{"formula": "CdCaBaAs2", "sg": "Cmc21", "xc": "PBEsol", "remark": "doubtful", "total (electronic + ionic) dielectric constant": 19.8}